Computed values

(0 1 0) Pd2Ni3GeSi3 surface (Amm2, No. 38), film thickness 16.1 Å by HSE06 -> N(E) within ~0.2 eV of E_F 0.355 states/eV per atom
(1 1 0) ScHfAg surface (Pnma, No. 62), film thickness 8.5 Å by HSE06 -> N(E) within ~0.2 eV of E_F 0.566 states/eV per atom
(1 0 0) Mg2LaPd surface (Cmcm, No. 63), film thickness 10.7 Å by HSE06 -> N(E) within ~0.2 eV of E_F 0.637 states/eV per atom
(1 1 0) Hf5Co4Zn surface (P4/mmm, No. 123), film thickness 4.4 Å by HSE06 -> N(E) within ~0.2 eV of E_F 0.358 states/eV per atom, near-E_F spin polarization 24.61 %, largest local magnetic moment (spin contribution) 1.430 μB
MnCo3 (I4/mmm, No. 139) by PBEsol (remark: doubtful) -> N(E) within ~0.2 eV of E_F 1.262 states/eV per atom, G_VRH 155.3 GPa, Young's modulus (Voigt–Reuss–Hill average) 372.7 GPa, elastic constant C11 338.4 GPa, elastic constant C12 135.7 GPa, elastic constant C13 145.1 GPa
(0 1 0) MgY3Ir3Zn2 surface (Amm2, No. 38), film thickness 18.3 Å by r²SCAN+SOC -> N(E) within ~0.2 eV of E_F 0.425 states/eV per atom
(1 0 0) Mg3Ru surface (I4/mmm, No. 139), film thickness 6.1 Å by HISS (remark: doubtful: the cell's symmetry or starting geometry may have kept it from a lower structure) -> N(E) within ~0.2 eV of E_F 0.359 states/eV per atom
(1 1 0) Zr3Fe2Cu surface (P4/mmm, No. 123), film thickness 6.6 Å by PBEsol -> N(E) within ~0.2 eV of E_F 0.869 states/eV per atom
(1 0 0) SrIn5 surface (Cmmm, No. 65), film thickness 4.7 Å by PBEsol (remark: doubtful) -> N(E) within ~0.2 eV of E_F 0.602 states/eV per atom
Hf5Ru4In (P4/mmm, No. 123) by r²SCAN+SOC -> N(E) within ~0.2 eV of E_F 0.385 states/eV per atom
V4CrCo (P4/mmm), (110) surface, 8.2 Å film by HSE06 -> N(E) within ~0.2 eV of E_F 0.716 states/eV per atom
HfNb2Sb (Cmcm), (001) surface, 3.6 Å film by HSE06 -> N(E) within ~0.2 eV of E_F 0.894 states/eV per atom
(1 0 0) YFeSi surface (P4/nmm, No. 129), film thickness 6.0 Å by PBEsol+SOC -> N(E) within ~0.2 eV of E_F 0.978 states/eV per atom, largest local magnetic moment (spin contribution) 1.300 μB, max. abs. orbital moment on a single atom 0.045 μB
Pt3CuAl2 (P4/mmm), (110) surface, 8.0 Å film by PBEsol -> N(E) within ~0.2 eV of E_F 0.383 states/eV per atom
NbWTe4 (Cm, No. 8), ultrathin sheet, thickness of 2 layers by r²SCAN+D3(BJ) -> N(E) within ~0.2 eV of E_F 0.493 states/eV per atom
Zr5AgIn4 (P4/mmm), (101) surface, 9.2 Å film by PBEsol -> N(E) within ~0.2 eV of E_F 0.928 states/eV per atom
MgYCu2 (Fm-3m) by r2SCAN -> N(E) within ~0.2 eV of E_F 0.736 states/eV per atom, ⟨v_F⟩ 4.854 10⁵ m/s
VMo2CrN4 (P-6m2), (11-20) surface, 4.1 Å film by HSE06 (remark: doubtful) -> N(E) within ~0.2 eV of E_F 0.320 states/eV per atom
Zr2Zn3 (P4/mbm, No. 127) by PBEsol -> N(E) within ~0.2 eV of E_F 0.387 states/eV per atom
(10-10) LaCoZn surface (P-62m, No. 189), film thickness 18.2 Å by r²SCAN+rVV10 -> N(E) within ~0.2 eV of E_F 0.615 states/eV per atom
MoCr8, slab model of the (101) surface, ~8 Å slab cut parallel to {310} of the cubic parent structure, with Fe occupying the outermost Cr sites by PBEsol -> N(E) within ~0.2 eV of E_F 1.119 states/eV per atom, near-E_F spin polarization -5.80 %, largest local magnetic moment (spin contribution) 2.220 μB
(1 1 0) VCr2Mn3 surface (P4/mmm, No. 123), film thickness 9.9 Å by r²SCAN+rVV10 -> N(E) within ~0.2 eV of E_F 0.954 states/eV per atom
Y2C electride (R-3m), (10-11) surface, 15.2 Å film by WC -> N(E) within ~0.2 eV of E_F 0.971 states/eV per atom
LaZn2GaGe (Imm2, No. 44) by r2SCAN -> N(E) within ~0.2 eV of E_F 0.262 states/eV per atom
(1 0 0) La2Pt2In surface (P4/mbm, No. 127), film thickness 7.8 Å by r2SCAN (remark: doubtful) -> N(E) within ~0.2 eV of E_F 0.674 states/eV per atom
(1 0 1) WMo6 surface (I4/mmm, No. 139), film thickness 9.3 Å by PBEsol -> N(E) within ~0.2 eV of E_F 0.763 states/eV per atom
LaFe2Si (R3m) by LDA -> N(E) within ~0.2 eV of E_F 0.959 states/eV per atom, ⟨v_F⟩ 2.324 10⁵ m/s, near-E_F spin polarization 13.27 %, largest local magnetic moment (spin contribution) 1.271 μB
(1 0 0) LaAuGaAl2 surface (Imm2, No. 44), film thickness 4.3 Å by HSE06 (remark: doubtful) -> N(E) within ~0.2 eV of E_F 0.374 states/eV per atom
(11-20) BaTiH4 surface (R-3m, No. 166), film thickness 8.6 Å by LDA -> N(E) within ~0.2 eV of E_F 0.374 states/eV per atom
(1 1 0) AgCuAl3 surface (I4mm, No. 107), film thickness 11.9 Å by HSE06 (remark: doubtful) -> N(E) within ~0.2 eV of E_F 0.409 states/eV per atom
Nb3V (Fm-3m, No. 225) by optB88-vdW -> N(E) within ~0.2 eV of E_F 1.677 states/eV per atom, ⟨v_F⟩ 4.291 10⁵ m/s
(1 1 0) BaSr2In3 surface (P4/mmm, No. 123), film thickness 8.6 Å by HSE12s -> N(E) within ~0.2 eV of E_F 0.815 states/eV per atom